First-principles data

DFT-r2SCAN run on TaNbN2 in P-6m2, +3% biaxial strain in the (0001) plane, other dimensions held finished: average DOS within approximately ±0.2 eV of the Fermi level = 0.191 states/eV per atom, avg. Fermi velocity vF = 4.672 10⁵ m/s
rigid-ion Morse (force field) run on Ti2SrBaO6 in P4/mmm, under biaxial strain of +0.75% in the (001) plane finished: strain energy = 0.975 meV/atom, ⟨σ∥⟩ (tension positive) = 1.686 GPa
vdW-DF-C09 run on NiPdFe2 in P4/mmm (remark: doubtful) finished: avg. Fermi velocity vF = 4.831 10⁵ m/s
DFT-PBEsol run on ordered Ge0.5Si0.5C in P3m1, under biaxial strain of +2.4% in the (11-20) plane finished: ⟨σ∥⟩ (tension positive) = 11.33 GPa
DFT-PBE run on Ni2Pd in P-6m2 finished: net magnetization = 0.56 μ_B/atom
GW (G0W0@PBE) run on ilmenite-type NbLiO3 finished: calculated electronic band gap = 5.74 eV; vs lab value: NbLiO3 (R3c): band gap 4.19 eV (ultraviolet reflectivity)
PBE+D3(BJ) run on 2H-WSe2 in P63/mmc, +4.5% [1-100]/[0001] shear strain finished: average nearest-neighbor distance = 2.532 angstrom, smallest first-neighbour distance of tungsten = 2.532 angstrom, largest W–ligand distance in the first coordination shell = 2.539 angstrom
DFT-PBE run on chalcopyrite MgSiP2 in I-42d finished: cell length a = 5.746 angstrom, c lattice constant = 10.25 angstrom, mass density = 2.244 g/cm^3, average nearest-neighbor distance = 2.338 angstrom, smallest first-neighbour distance of silicon = 2.265 angstrom, largest Si–ligand distance in the first coordination shell = 2.265 angstrom; vs lab value: a = 5.718 Å (chalcopyrite, 298 K), density 2.3 g/cm³ (chalcopyrite, 298 K, X-ray)
revPBE run on IrZrSi2 in Pmn21, with the lattice vectors of TiIrSi2 finished: average DOS within approximately ±0.2 eV of the Fermi level = 0.427 states/eV per atom
DFT-PBE run on ordered Ge0.5Sn2.5N4 in Pm (remark: doubtful: the gap is so narrow that the bands may be crossed or inverted) finished: calculated electronic band gap = 0.14 eV
rev-vdW-DF2 run on Ge4SSe3 in Pm finished: effective mass of electrons = 0.25 m_e
DFT-PBE run on ordered Si0.5Ge0.25Sn0.25 in P3m1, under biaxial strain of +3% in the (0001) plane (remark: without LO-TO splitting) finished: maximum zone-center phonon frequency (no LO-TO splitting) = 350 cm-1
PET-OMat-S (machine-learned potential) run on W2SrBaO6 in Fm-3m finished: polycrystalline longitudinal sound velocity = 5.349 km/s, transverse sound velocity vt of the polycrystalline aggregate = 2.719 km/s, Debye temperature from elastic constants = 374.3 K
DFT-r2SCAN run on chalcopyrite MgGeAs2 finished: volume = 24.6 A^3/atom
MACE-MPA-0 (machine-learned potential) run on tetragonal RuSrO3 in I4/mcm, +3.6% [100] uniaxial strain finished: strain energy = 6.413 meV/atom, uniaxial stress (tension positive) = 4.607 GPa
DFT-PBEsol run on TaScLaKO6 in P4mm finished: volume = 13.1 A^3/atom